DFT results

r²SCAN predicts that Zr-site Hf in ZrMoAl₆ (space group P4/mmm, No. 123) (substituted fraction x = 1/4) has a substitutional energy of 0.29 eV.
MS1 predicts that Te substituting for At (site 1 of 4) in CdAt3 (space group C2) (1 in 24) (remark: doubtful: it includes the strain energy of another functional's geometry) has a substitutional energy of 1.66 eV.
GGA-PBEsol predicts that P-site Se (site 4 of 6) in In₇P₆Sb (space group P1, No. 1) (substituted fraction x = 1/12) has a computed energy of the lowest unoccupied state relative to the highest occupied state of 0.000 eV.
MACE-MPA-0 (machine-learned potential) gives the (001) surface of CoNi2 (space group Immm) (14.7 Å film) a surface energy per unit area of 2.66 J m⁻².
WC predicts that SnGePb₆ (space group P4̄2m, No. 111) has a density of electronic states g(E) within roughly 0.4 eV on either side of the Fermi level of 0.293 states/eV per atom.
SevenNet-0 (machine-learned potential) predicts that Sb substituting for Te (site 2 of 2) in Pt3SSe3Te2 (space group Cm) (1 in 12) (remark: doubtful: it includes the strain energy of another functional's geometry) has a substitutional energy of 0.06 eV.
HSE predicts that Ta₅Rh₄Pd(101) (space group P4/mmm, No. 123) (11.2 Å slab) has a WF of 4.04 eV.
HSE gives Ni-site Cu in hexagonal nickel nitride (substituted fraction x = 1/18) a density of electronic states g(E) within roughly 0.4 eV on either side of the Fermi level of 0.326 states/eV per atom.